HSE06 on r2SCAN geometries run on melt-quenched amorphous InGaZnO4 (quench rate 270 K/ps), Ga atom (bonded to 4 O; 3.87 Å from the defect) at interstitial H (charge +1; as a hydroxyl; nearest metals Ga at 2.3 Å, Ga at 2.7 Å, Zn at 2.7 Å, In at 2.8 Å and Zn at 3.0 Å) (remark: such values missed their lab check; a learned potential made the glass) finished: ⁷¹Ga C_Q = -14.2 MHz